- 3-atom iron nucleus on the clean MgO(100) surface, minimum-energy piled-up or vertical arrangement: r²SCAN+rVV10 d_min(Fe-Fe) in the cluster 2.24 angstrom, nearest-neighbour distance to surface O 1.89 angstrom, Q_Bader of the cluster -0.18 e, cluster-projected net spin moment, Hirshfeld scheme 8.2 μ_B, cluster–substrate binding energy excluding the relaxation of the detached cluster (positive = bound) 2.24 eV
- antiparallel BL HfS2 in the AbC AcB → AbC BaC sliding transition, under -2% biaxial strain, stacking listed bottom to top, anions in uppercase: rev-vdW-DF2 (remark: not checked against measurements; this method probably binds layers somewhat too strongly) interlayer E_bind 18.72 meV Å⁻², sliding barrier ΔE 11.22 meV per unit cell, areal sliding energy barrier 1.031 meV Å⁻²
- the gas-phase dissociative ionization e⁻ + VCl3(NiPr2) → VCl2(NiPr2) + Cl⁺ + 2 e⁻: r²SCAN-D4//ωB97X-D3(BJ) (remark: not checked against measurements) thermochemical threshold at 0 K 16.72 eV
- GaN(10-10), with one OH on each top Ga and one H on each top N, N atom (in C8H25HfN4; bonded to H, 2 C and Hf) of reacted Hf(NMe2)4 (split into C6H18HfN3 (on O) and C2H7N (with H from the slab, with no bond to the surface)), coverage 1.01 per nm²: r²SCAN+rVV10 (remark: other products may be lower) interatomic distance between bonded N and H atoms 1.02 angstrom, min. N-C bond distance 1.47 angstrom, max. N-C bond distance 1.48 angstrom, interatomic distance between bonded N and Hf atoms 2.60 angstrom, vertical offset Δz from the highest non-H atom of the pre-adsorption surface 1.7 angstrom
- zinc-blende GaAs, complex of Si at the Ga position and Be at the Ga position, lowest-energy structure taken separately for each charge: DFT-r2SCAN defect relaxation volume for q = 0 -15.6 Å3, lowest (most negative or least positive) strain derivative of the formation energy among defect orientations, (001) biaxial tension, q = 0 80 meV/%, largest (most positive or least negative) strain derivative of the formation energy among defect orientations, (001) biaxial tension, q = 0 82 meV/%, ∂E_form/∂ε for [110] uniaxial loading with free lateral relaxation, tensile strain positive, charge 0 40 meV/%
- β-Si3N4(0001) with 6.0 OH and 6.0 NH per nm², F atom (bonded to W; one of 5 alike) of intact adsorbed WF6, coverage 0.67 per nm²: r²SCAN ΔSCF on r²SCAN+rVV10 geometries (remark: not checked against measurements; the surface is metastable, as it has a lower form; a bond of the surface opens) F 1s CLS in the initial-state approximation, relative to F bonded to W in isolated WF6 molecules -1.41 eV
- pristine (111) facet of Pt, ordered monolayer of the phosphonic acid C4H11O3P (R-PO(OH)2 → RPO3H* + ½ H2, R = butyl), 5 × 10¹⁴ molecules/cm², 1 per cell: rev-vdW-DF2 (remark: not checked against measurements) substrate workfunction (WF) before SAM deposition 5.99 eV
- α-Al2O3 (R-3c), Co at the Al position, charge -2, spin 1, about C3 symmetry, nucleus: O with 3 Al at 1.77 to 1.87 Å and 1 Co at 2.04 Å, 2.04 Å from the atom with the most spin, mean of 3 alike: DFT-HSE06 ¹⁷O isotropic hyperfine coupling constant -13.2 MHz, A_dip(¹⁷O) (A∥ = A_iso + 2A_dip) -2.50 MHz, ¹⁷O C_Q 2.25 MHz, asymmetry parameter η 0.68, spin-up minus spin-down electron count in the atom's Voronoi cell 0.015 electrons, s-orbital spin population in the atom's PAW sphere 0.003 electrons
- the transition state for diffusion of N into the Al-terminated Al3Ti(110) surface, 1.4 N atoms/nm², between its most stable site up to 2.15 Å deep and that 2.15 to 5 Å deep: rev-vdW-DF2 vibrational wavenumber of N in the frozen host (lower of two modes normal to the path) 493 cm^-1, higher of the two N vibrational frequencies perpendicular to the path (host atoms fixed) 646 cm^-1
- breaking of the Si-N bond by F⁻(aq) in silicon nitride modeled as the cluster SiF3-NHSiH3, microsolvated by 6 extra waters, 1 mol/L etchant, associative route: B3LYP-D4/C-PCM (remark: this method missed its lab check; another path, with a much lower barrier, may be taken instead; ωB97M-V's Si-N barriers are far below those from measured etch rates) Gibbs energy change at 25 °C on going from the structure at the foot of the ωB97M-V barrier to the one at its top 33.0 kJ mol⁻¹
- C_O in the TiN(001)/a-HfO2/TiN(001) stack, mixed Hf/Ti site (2 Hf, 1 Ti), 2.3 Å from the electrode's outermost plane at interface 1, 8.6×10¹³ cm⁻²: DFT-HSE06 (remark: one site in one model; includes another atom's leaving its site) Bader electron transfer from the defect to the electrode -0.83, carbon Bader charge -1.91 e
- a free-standing (100) film of 3 cation layers cut from polar orthorhombic (Pca21) Hf0.5Zr0.5O2, polar axis c, Hf and Zr in alternate planes, bare: r²SCAN+rVV10 (remark: not checked against measurements; it may have no barrier to the lower form; only metastable) bond length averaged over cation layer 1 counting inward from the face toward which the polarization points 2.052 angstrom, bond length averaged over cation layer 2 counting inward from the face toward which the polarization points 2.113 angstrom, bond length averaged over cation layer 3 counting inward from the face toward which the polarization points 2.042 angstrom
- wurtzite AlN, complex of Y at the Al position and Mg at the Al position, lowest-energy structure taken separately for each charge: DD-r²SCAN (remark: not checked against measurements) lowest principal elastic dipole moment at charge +1 and E_F = E_v (positive sign: defect expands the lattice) 20.9 eV, intermediate principal value of the force dipole tensor (elastic dipole, positive for dilation of the crystal) in the +1 charge state, E_F at the valence band top 23.3 eV, largest elastic dipole eigenvalue at charge +1, Fermi energy at the valence-band maximum (positive if the lattice expands) 25.4 eV
- alpha-quartz GeO2 (P3121), Al on Ge's site next to F on O's site, charge +1, spin 1/2, about C1 symmetry, nucleus: O with 1 Al at 1.68 Å and 1 Ge at 1.73 Å, 2.77 Å from the atom with the most spin: r²SCAN on HSE06 geometries (remark: HSE06, which gave the structure, may spread the hole too far) ¹⁷O C_Q -5.02 MHz, spin-up minus spin-down electron count in the atom's Voronoi cell 0.104 electrons
- intermediate of the gas-phase ligand exchange Rh(hfac)(CO)2 + AlCl3 → RhCl(CO)2 + Al(hfac)Cl2, singlet, with both the old and the new bonds; hfac: hexafluoroacetylacetonate: ωB97X-D3(BJ) r_Rh–O (bond cleaved in the reaction) 2.09 angstrom, Mayer bond index of the Rh-O bond that the reaction cleaves 0.18, r_Al–Cl (bond cleaved in the reaction) 2.22 angstrom, Mayer bond index of the Al-Cl bond that the reaction cleaves 0.76, Rh–Cl distance (bond formed in the reaction) 2.41 angstrom, Rh–Cl Mayer BO (bond made in the reaction) 0.48
- cubic diamond (C), La on a lattice site, charge state q = 0, spin S = 1/2: r²SCAN + T-matrix and Boltzmann transport (remark: this method missed its lab check; leaves out scattering by the defect's spin or reorientation; rough, as it's largely extrapolated to long waves; rough, as its electronic state depends on the k-points; the force constants are rough) κ_ph (T = 300 K, n_def = 1 × 10²¹ cm⁻³) 80.7 W m⁻¹ K⁻¹
- Au_Si in the vicinity of the Si4O5N2/Si(001) interface, at a depth of 3.4 Å in the Si from interface 1: DFT-r2SCAN (remark: one site in one model; one charge is only metastable) thermodynamic transition level ε(+1/0) relative to the Si valence band maximum -0.02 eV, thermodynamic transition level ε(-1/-2) relative to the Si valence band maximum 1.02 eV
- uncovered (110) surface of SnO2 with the rutile structure, ordered monolayer of the carboxylic acid C5H10O2 (R-COOH → RCOO* + H*, R = butyl, H* on a surface anion), 3.11 × 10¹⁴ molecules/cm², 2 per cell: optB88-vdW on rev-vdW-DF2 geometries (remark: not checked against measurements; sensitive to the slab's thickness) per-molecule reaction energy ΔE_r (from the uncoated surface and gaseous reactant, ΔE_r < 0 favorable) -2.88 eV
- atomic N adsorbed on Ir(111) precovered with 5.8 N per nm², 1.03 nm² cell: RPBE//rev-vdW-DF2 (remark: the same calculation in rev-vdW-DF2 missed its lab check on clean surfaces) formation energy ΔE_f with respect to gaseous NH3 and H2 1.83 eV, shift in adsorption energy vs. the clean surface (positive if weaker) 0.92 eV
- slab of Pca2_1 Hf0.5Zr0.5O2(111) in contact on both sides with the (111) surface of short-circuited platinum electrodes, 6 cation planes thick, ordered alloy, fcc Pt strained to fit the film, abrupt single-domain model, polarization counted from cubic fluorite, with Si in place of all the outermost cations at its top interface, polarized away from the top interface, planes counted from the interface that the polarization points away from: r²SCAN+rVV10 (remark: not checked against measurements; an electrode reconstructed; the film became distorted at an interface) LDOS at E_F (cation plane 1) 0.0052 per eV per cation, LDOS at E_F (cation plane 2) 0.00050 per eV per cation, LDOS at E_F (cation plane 3) 3.5e-05 per eV per cation, LDOS at E_F (cation plane 4) 0.00010 per eV per cation, LDOS at E_F (cation plane 5) 0.0023 per eV per cation, LDOS at E_F (cation plane 6) 0.035 per eV per cation
- amorphous 3:1:1 indium-gallium-zinc oxide, O atom (bonded to 4 In at 2.10 to 2.26 Å), quenched, defect-free, sample ID 6: r²SCAN with semicore states (remark: such values missed their lab check; a learned potential made the glass) nuclear quadrupole coupling constant C_Q of ¹⁷O 1.95 MHz
- 2H-MoTe2 (P63/mmc), Gd on Mo's site: DD-RSH-CAM (remark: the carriers may be the host's own; this method missed its lab check on levels) ZPL position for electron capture by a center of charge 0 0.76 eV, Franck–Condon shift for electron capture at charge 0 0.09 eV, avg. phonon energy (e⁻ capture at q = 0) 17 meV, lower-bound estimate of the Huang–Rhys parameter S for electron trapping in charge state 0 5.2, configuration-coordinate crossing-point barrier for electron capture by the 0 charge state 1.28 eV, photoluminescence peak energy for radiative recombination of a conduction-band electron with the defect in charge state 0 0.68 eV
- 4H-SiC (P6_3mc), complex of a vacancy on the Si sublattice and vanadium at the Si position, 4H polytype, charge -1, spin 1, on the hexagonal site of Si and the quasi-cubic site of Si, about Cs symmetry, nucleus: Si with 4 C at 1.83 to 1.91 Å, 3.68 Å from the atom with the most spin, mean of 2 alike: DFT-HSE06 (remark: the isotropic part lacks core polarization) ²⁹Si HFC A_xx (principal value of smallest magnitude) 11.8 MHz, middle principal silicon-29 HFC value by magnitude 13.2 MHz, ²⁹Si A-tensor eigenvalue of greatest magnitude 13.8 MHz
- Cl adsorbed on Ru(10-11), 1.5 Cl/nm², most stable site: rev-vdW-DF2 (remark: this method missed its lab check on pure metals) reaction energy of HCl(g) → Cl* + ½ H2(g), negative if exothermic -1.87 eV
- Cd1 Mg3 Te4 (P-43m), Pt at the Mg position, chemically ordered alloy: r²SCAN+rVV10 (remark: the spin is unsure) unpaired electron count at charge -1 1, unpaired electron count at charge -2 0.0, local magnetic moment on the Pt atom in charge state -1, within its PAW sphere 0.48 μ_B
- amorphous In-Ga-O with In:Ga = 1:2, In atom (bonded to 6 O; 3.23 Å from the defect) at an O vacancy holding one H (charge -1; as H on metal; the missing O was bonded to 2 Ga; nearest metals Ga at 1.4 Å, Ga at 1.7 Å, Ga at 2.6 Å, In at 2.9 Å and In at 3.5 Å): HSE06 on r²SCAN geometries (remark: such values missed their lab check, which had only other elements; a learned potential made the glass; metals trap two of the electrons, and in HSE06 such forms are almost never as stable as charge +1) ¹¹⁵In C_Q 253 MHz
- amorphous In-Ga-Zn oxide (In:Ga:Zn = 1:2:1), Ga atom (bonded to 5 O; 2.64 Å from the defect) at interstitial H (charge -1; as H on metal; nearest metals Ga at 1.5 Å, Ga at 2.6 Å, Ga at 2.8 Å, Ga at 3.4 Å and Zn at 3.4 Å): LAK on r²SCAN geometries (remark: such values missed their lab check; a learned potential made the glass; usually not the lowest form at this charge; includes a lasting rearrangement of the glass) NQCC C_Q for Ga-71 -24.7 MHz
- O vacancy with added 2 H near the interface of SiO2 on Si(001) (model 2), at a depth of 0.8 Å in the Si from interface 1: DFT-HSE06 (remark: one site in one model) integrated spin density in charge state 0 0.00 μ_B
- o-HfO2 (Pca2_1), W at the Hf position, charge +1, spin 1/2, about C1 symmetry, nucleus: Hf with 7 O at 2.03 to 2.30 Å, 3.93 Å from the atom with the most spin: DFT-HSE06 (remark: hardly checked against measurements for such a metal; the electron may be partly the host's own; the isotropic part lacks core polarization) ¹⁷⁷Hf A-tensor eigenvalue of smallest magnitude 5.01 MHz, ¹⁷⁷Hf principal hyperfine coupling constant (middle by magnitude) 5.11 MHz, principal component of A(¹⁷⁷Hf) with the largest absolute value 6.75 MHz
- surface of dried amorphous SiO2, with exposed Si atoms under strain and 1.4 free OH per square nanometre, C atom (bonded to 2 H and 2 C; C-C 1.52 to 1.54 Å) of intact adsorbed (benzene)(1,3-cyclohexadiene)ruthenium, θ = 0.69 nm⁻²: PBEsol ΔSCF on r²SCAN+rVV10 geometries (remark: its lab check passed, but had no case like this; one small patch, and a learned potential made the glass; the surface is metastable, as it has a lower form) C 1s BE (vs. E_vac of the adsorbate-free surface, one-point calibration to experiment) 290.86 eV
- amorphous Ga-Zn-O with Ga:Zn = 1:2, O atom (bonded to 1 Ga and 3 Zn; 3.72 Å from the defect) at interstitial H (charge +1; as a hydroxyl; nearest metals Zn at 2.3 Å, Zn at 2.5 Å, Ga at 2.6 Å, Zn at 2.8 Å and Ga at 2.9 Å): HSE06 on r²SCAN geometries (remark: such values missed their lab check; a learned potential made the glass; includes a lasting rearrangement of the glass; the sign means little, as η is near 1) nuclear quadrupole coupling constant C_Q of ¹⁷O 2.51 MHz
- single F-for-O substitution in an amorphous oxide with cation composition In:Ga:Zn = 1:1:2, oxygen site, nearest neighbors in the defect-free cell: Ga 1.90 Å, Zn 2.08 Å, In 2.09 Å, Zn 2.25 Å: HSE06 (relaxed in HSE06) (remark: a learned potential made the glass; not checked against measurements; one site in one model; includes a lasting rearrangement of the glass) Fermi level, counted upwards from the conduction band minimum, at which the ion takes two electrons and parts into a neutral O vacancy and a distant ion (charge +1) -0.17 eV